DFT results

When Ir1 Mo4 Ru1 Ta2 (space group #47) is calculated with optB88-vdW, the electronic density of states near the Fermi level (within about 0.4 eV) is 1.043 states/eV per atom.

We ran r²SCAN+D3(BJ) on the point defect Ti_Zr in Hf2 S4 Se2 Zr1 (space group #1) (substituted fraction x = 1/4) and found that its unit cell dimension a is 3.664 Å, its lattice parameter b is 5.988 Å, its unit-cell parameter c is 9.684 Å, its average nearest-neighbor distance at the 6-coordinate dopant site is 2.497 Å and its relative change in volume per atom is -1.227 %.

When a (110)-oriented Hf2 Ni1 Ti1 surface (space group #123) (8.8 Å thick) is calculated with HSE06 hybrid DFT, the work function Φ is 3.79 eV.

We ran HSE06 hybrid DFT on a (010)-oriented zinc tungstate surface (space group #14) (7.0 Å thick) and found that its mean distance to the closest neighbouring atom is 1.837 Å, its slab thickness between the outermost nuclei is 7.049 Å and its min. internuclear distance is 1.751 Å.

We ran r²SCAN+SOC on a neutral Ru-on-W antisite in Ta3NbW2Ru2 (space group Pmm2) (32-atom cell) (remark: doubtful: the average over energy may be far from the value at the Fermi level itself, and can even change the other way) and found that its electronic density of states near the Fermi level (within about 0.4 eV) is 0.516 states/eV per atom.

We ran GGA-PBEsol on Fe substituting for Ru in Y5Ru2O12 (space group C2/m) (1 in 4) (remark: doubtful: two programs disagree under PBEsol) and found that its net μ_spin per cell is 12 Bohr magnetons and its largest local magnetic moment (spin contribution) is 3.040 Bohr magnetons.

When Al7 Ca3 Mg2 (space group #12) is calculated with r2SCAN meta-GGA (remark: doubtful: it includes the strain energy of another functional's geometry), the formation energy per atom is -0.25 eV/atom.

We ran r²SCAN+rVV10 on a (112̄0)-oriented Fr1 Lu1 Se2 surface (space group #166) (10.3 Å thick) and found that its γ_surf is 0.62 J m-2.

We ran SevenNet-0 (machine-learned potential) on a (101)-oriented Fe1 Rh1 Ta4 surface (space group #124) (5.9 Å thick) and found that its γ_surf is 2.42 J m-2.

We ran r2SCAN meta-GGA on the point defect Vac_Pd⁰ in Fe1 P1 Pd1 Pt4 (space group #123) (28-atom supercell) (remark: not the ground state) and found that its electronic density of states near the Fermi level (within about 0.4 eV) is 0.529 states/eV per atom, its spin polarization near the Fermi level is -50.52 %, its net μ_spin per cell is 18.61 Bohr magnetons and its largest local magnetic moment (spin contribution) is 3.663 Bohr magnetons.

We ran rVV10 on the point defect Sbᵢ⁰ in H1 S2 Sb1 (space group #2) (32-atom supercell) and found that its calculated maximum gap around the Fermi energy is 0.415 eV and its calculated E_gap (HOMO-LUMO) is 0.000 eV.

We ran GGA-PBEsol on Co1 Fe3 Pt4 (space group #123) and found that its formation energy per atom is -0.17 eV/atom.